Calculated properties

Calculations on a (101) slab of SmMg2H7 (space group P41212) (terminated by half a plane of H over MgH2 (out of Mg2H3), Mg2H2 (out of Mg2H3) and Mg, from the bulk band edges) with hybrid DFT (HSE06) (remark: 4f levels left out) yield an ionization potential (IP) of 5.2 eV.

With DFT (r2SCAN), we obtain for the C–Si complex (C_O–Si_Zr) in monoclinic zirconium(IV) oxide (remark: the host may rearrange around C_O–Si_Zr(+6); C_O–Si_Zr(+6) may not be converged; C_O(+6) may not be converged) an E_bind (C_O^{••••••} + Si_Zr^{×} ⇌ (C_O-Si_Zr)^{••••••}, positive means attraction) of 1.91 eV.

Calculations on Fe on Ti's site in Nd2Ti2O5S2 (space group I4/mmm) with r2SCAN with HSE06 band edges (remark: further charges may be stable) yield a full width at half maximum of the emission band at 300 K for hole capture at charge -2 of 0.47 eV.

With DFT (r2SCAN), we obtain for a (100) slab of Ba4Cu3Ge20 (space group Pm-3n) (terminated by half a plane of Ge over 6 Ge and, on the other side, terminated by half a plane of Ge over Ba3Cu2Ge4) a mean surface energy γ of 0.94 J/m2 and a mean direction-averaged surface stress (tensile positive) of 0.2 N/m.

With DFT (r2SCAN), we obtain for a (11-20) slab of Mn2GaCr3Se8 (space group R-3m) (terminated by half a plane of Se over half a plane of Cr, half a plane of Se and Mn2GaCrSe4) a surface energy of 0.8 J/m2.

With DFT (r2SCAN), we obtain for the (011) surface of ZrMnSi2 (space group Immm) (ending in Si over Mn and, on the other side, ending in Zr over Mn2Si4) a mean surface energy γ of 2.00 J/m2 and a mean direction-averaged surface stress (tensile positive) of 0.8 N/m.

With r2SCAN with HSE06 band edges, we obtain for Mg vacancy in Ca2MgWO6 (space group P21/c) (remark: further charges may be stable) an unpaired electron number in the q = +4 state of 0.00, an unpaired electron number in the q = +2 state of 0.00, an unpaired electron number in the q = -1 state of 1 and an unpaired electron number in the q = -2 state of 0.00.

With r2SCAN with HSE06 band edges, we obtain for a missing B atom in RbBS3 (space group P21/c) (remark: further charges may be stable) an unpaired electron number in the q = +1 state of 0.00, an unpaired electron number in the q = 0 state of 1, an unpaired electron number in the q = -1 state of 0.00, an unpaired electron number in the q = -2 state of 1 and an unpaired electron number in the q = -3 state of 0.00.

Calculations on Ba on Zr's site in Ba2Zr7O16 (space group R-3) (site 18f at 0.0 0.37 0.88) with r2SCAN with HSE06 band edges (remark: further charges may be stable) yield an unpaired electron number in the q = 0 state of 0.00, an unpaired electron number in the q = -1 state of 1 and an unpaired electron number in the q = -2 state of 0.00.

Calculations on a (001) slab of dipotassium fluorophosphate (space group Pnma) (terminated by K over 2 O) with DFT (r2SCAN) yield an energy of filled surface states above the top of the valence band of 0.19 eV and a mean of the two principal surface stresses (tension positive) of 0.2 N/m.

Calculations on a self-trapped hole (STH) in Cd4Se3S (space group Pmn21) with r2SCAN+rVV10 (remark: no self-trapped carrier was found) yield a self-trapping energy of 0.00 eV.

Calculations on a (21-34) slab of Sc6VO12 (space group R-3) (terminated by ScO3 over Sc4VO6) with DFT (r2SCAN) yield a change in distance of the outermost Sc atoms from the slab midplane on relaxation of -0.22 angstrom.